{"formula": "HfO2", "sg": "P4_2/nmc, tetragonal", "case": "Nb on the Hf site", "xc": "DD-RSH-CAM", "nearest-neighbour distance d_NN of Nb (neighbour: O), charge +1 [Å]": 1.90, "Nb displacement from the ideal lattice site, charge state +1 [Å]": 0.00, "nearest-neighbour distance d_NN of Nb (neighbour: O), charge 0 [Å]": 2.00, "Nb displacement from the ideal lattice site, charge state 0 [Å]": 0.01, "nearest-neighbour distance d_NN of Nb (neighbour: O), charge -1 [Å]": 2.13, "Nb displacement from the ideal lattice site, charge state -1 [Å]": 0.01}